Simulation summary

crystal & space group & theory & result \\
\hline
Np2BrCl5 & Pm & r²SCAN+rVV10 & magnitude of the Np spin magnetic moment with spin-orbit coupling 3.62 Bohr magnetons \\
Cs2TlRuF6 & Fm-3m & r2SCAN meta-GGA & magnitude of the Ru spin magnetic moment with spin-orbit coupling 0.64 Bohr magnetons; net spin moment μS from a spin-orbit calculation 0.99 μB per formula unit \\
K₂LiUTe₄ & P2/m, monoclinic & r²SCAN+rVV10 & magnitude of the U spin magnetic moment with spin-orbit coupling 1.54 Bohr magnetons \\
Ag₂Cr₃TaS₈ & P2/m, monoclinic & r2SCAN meta-GGA & magnitude of the Cr spin magnetic moment with spin-orbit coupling 2.71 Bohr magnetons \\
CoNiSb & P4/nmm, tetragonal & r2SCAN meta-GGA & magnitude of the Co spin magnetic moment with spin-orbit coupling 1.82 Bohr magnetons \\
Tl₂Cu₂US₄ & C2/m, monoclinic & r2SCAN meta-GGA & magnitude of the U spin magnetic moment with spin-orbit coupling 1.77 Bohr magnetons; net spin moment μS from a spin-orbit calculation 1.87 μB per formula unit \\
La₂GaSn & Amm2, orthorhombic & r2SCAN meta-GGA & magnitude of the La spin magnetic moment with spin-orbit coupling 0.18 Bohr magnetons; net spin moment μS from a spin-orbit calculation 1.02 μB per formula unit \\
Tl₃Mg₂UTe₆ & C2/m, monoclinic & r²SCAN+rVV10 & magnitude of the U spin magnetic moment with spin-orbit coupling 1.61 Bohr magnetons \\